HSE06 predicts that Ti2SrBa2O7 (I4/mmm, No. 139) has an ion-clamped dielectric constant of 4.60, a RI of 2.14, a linear birefringence of 0.025, a below-gap reflectance of 0.132 and an electronic dipole polarizability of 21.7 Å³ per formula unit.

r²SCAN+U and PBEsol+U gives V4BaO9 (P2/c, No. 13) an ion-clamped dielectric constant of 5.77, a lattice contribution to the static dielectric constant of 12.3, a RI of 2.40, a linear birefringence of 0.477, a below-gap reflectance of 0.170 and an electronic dipole polarizability of 24.7 Å³ per formula unit.

HSE06 predicts that sinoite (Si2ON2) has an ion-clamped dielectric constant of 3.14, a RI of 1.77, a linear birefringence of 0.103, a below-gap reflectance of 0.077 and an electronic dipole polarizability of 5.89 Å³ per formula unit. Experimentally, Si2ON2 (Cmc21) has a refractive index of 1.74 (sinoite, at 589 nm, least principal value).

r²SCAN+U and HSE06 predicts that honeycomb layered Co2Na3SbO6 has an ion-clamped dielectric constant of 3.37, a lattice contribution to the static dielectric constant of 5.22, a RI of 1.83, a linear birefringence of 0.211, a below-gap reflectance of 0.087 and an electronic dipole polarizability of 14.0 Å³ per formula unit.

HSE06 predicts that NiLi2O2 (Immm, No. 71) has an ion-clamped dielectric constant of 3.73, a RI of 1.93, a linear birefringence of 0.269, a below-gap reflectance of 0.101 and an electronic dipole polarizability of 5.25 Å³ per formula unit.

r²SCAN and r²SCAN+rVV10 gives SiAsS3 (C2/m) (remark: has imaginary modes) an ion-clamped dielectric constant of 7.22, a RI of 2.69, a linear birefringence of 0.886, a below-gap reflectance of 0.209, an electronic dipole polarizability of 18.0 Å³ per formula unit and an ω_LO,max of 583 cm⁻¹.

HSE06 predicts that MoMg3N4 (Pmn21, No. 31) has an ion-clamped dielectric constant of 4.73, a RI of 2.17, a linear birefringence of 0.077, a below-gap reflectance of 0.137 and an electronic dipole polarizability of 13.5 Å³ per formula unit.

r2SCAN predicts that RhBa4SbO8 (Cmmm, No. 65) has an ion-clamped dielectric constant of 4.64, a lattice contribution to the static dielectric constant of 10.1, a RI of 2.15, a linear birefringence of 0.027, a below-gap reflectance of 0.134 and an electronic dipole polarizability of 28.9 Å³ per formula unit.

HSE06 predicts that ZnSrOS (P63mc, No. 186) has an ion-clamped dielectric constant of 4.18, a RI of 2.05, a linear birefringence of 0.160, a below-gap reflectance of 0.118 and an electronic dipole polarizability of 9.42 Å³ per formula unit.

r2SCAN gives Ba(NO3)Cl (Pnma) an ion-clamped dielectric constant of 2.93, a lattice contribution to the static dielectric constant of 5.77, a RI of 1.71, a linear birefringence of 0.144, a below-gap reflectance of 0.069 and an electronic dipole polarizability of 9.26 Å³ per formula unit.

HSE06 predicts that RuBi2CaO6 (C2, No. 5) has an ion-clamped dielectric constant of 5.78, a RI of 2.40, a linear birefringence of 0.141, a below-gap reflectance of 0.170 and an electronic dipole polarizability of 20.5 Å³ per formula unit.

r2SCAN predicts that Mg3Sr2H10 (C2/m, No. 12) (remark: has imaginary modes) has an ion-clamped dielectric constant of 3.97, a RI of 1.99, a linear birefringence of 0.021, a below-gap reflectance of 0.110, an electronic dipole polarizability of 20.4 Å³ per formula unit and an ω_LO,max of 1482 cm⁻¹.

r2SCAN gives anhydrite (CaSO4) (Cmcm, No. 63) an ion-clamped dielectric constant of 2.59, a lattice contribution to the static dielectric constant of 4.05, a RI of 1.61, a linear birefringence of 0.057, a below-gap reflectance of 0.055 and an electronic dipole polarizability of 6.30 Å³ per formula unit. When CaSO4 (Cmcm) is measured, the electronic permittivity is 2.5 (anhydrite, polycrystal, at optical frequencies), the refractive index is 1.575 (anhydrite, at 589 nm, single value) and the size of the birefringence is 0.045 (anhydrite, at 589 nm).

r²SCAN and r²SCAN+rVV10 gives Sb4O5Cl2 (P21/c, No. 14) an ion-clamped dielectric constant of 4.76, a RI of 2.18, a linear birefringence of 0.105, a below-gap reflectance of 0.138, an electronic dipole polarizability of 28.3 Å³ per formula unit and an ω_LO,max of 880 cm⁻¹.

r2SCAN predicts that Ba3CaBi2O9 (P-3m1) (remark: has imaginary modes) has an ion-clamped dielectric constant of 4.99, a RI of 2.23, a linear birefringence of 0.015, a below-gap reflectance of 0.146, an electronic dipole polarizability of 32.4 Å³ per formula unit and an ω_LO,max of 698 cm⁻¹.

r²SCAN and r²SCAN+rVV10 gives AlInS3 (Cmc21, No. 36) an ion-clamped dielectric constant of 5.99, a lattice contribution to the static dielectric constant of 5.28, a RI of 2.45, a linear birefringence of 0.407, a below-gap reflectance of 0.176 and an electronic dipole polarizability of 15.6 Å³ per formula unit.

r²SCAN+U and HSE06 predicts that VSnSr2O6 (P21/c, No. 14) has an ion-clamped dielectric constant of 4.49, a lattice contribution to the static dielectric constant of 22.9, a RI of 2.12, a linear birefringence of 0.044, a below-gap reflectance of 0.129 and an electronic dipole polarizability of 15.9 Å³ per formula unit.

HSE06 gives CoBa2O4 (P21/c, No. 14) an ion-clamped dielectric constant of 4.12, a RI of 2.03, a linear birefringence of 0.085, a below-gap reflectance of 0.115 and an electronic dipole polarizability of 14.5 Å³ per formula unit.

HSE06 gives Nb3LiO8 (P21/c, No. 14) an ion-clamped dielectric constant of 4.80, a RI of 2.19, a linear birefringence of 0.094, a below-gap reflectance of 0.139 and an electronic dipole polarizability of 18.4 Å³ per formula unit.

HSE06 predicts that ScRb3F6 (Fm-3m, No. 225) has an ion-clamped dielectric constant of 1.98, a RI of 1.41, a linear birefringence of 0.000, a below-gap reflectance of 0.029 and an electronic dipole polarizability of 11.7 Å³ per formula unit.

HSE06 predicts that SrSnGeO5 (C2/c) has an ion-clamped dielectric constant of 3.32, a RI of 1.82, a linear birefringence of 0.051, a below-gap reflectance of 0.085 and an electronic dipole polarizability of 11.3 Å³ per formula unit.

r²SCAN+U and HSE06 predicts that CoTiV4O12 (C2) has an ion-clamped dielectric constant of 4.48, a lattice contribution to the static dielectric constant of 18.9, a RI of 2.12, a linear birefringence of 0.133, a below-gap reflectance of 0.129 and an electronic dipole polarizability of 31.2 Å³ per formula unit.

r²SCAN+U and HSE06 gives RuMnSr4O8 (Cmmm, No. 65) an ion-clamped dielectric constant of 4.68, a lattice contribution to the static dielectric constant of 16.1, a RI of 2.16, a linear birefringence of 0.052, a below-gap reflectance of 0.135 and an electronic dipole polarizability of 25.3 Å³ per formula unit.

HSE06 predicts that BaSr3Ti4O12 (I4mm) has an ion-clamped dielectric constant of 4.98, a RI of 2.23, a linear birefringence of 0.048, a below-gap reflectance of 0.145 and an electronic dipole polarizability of 33.2 Å³ per formula unit.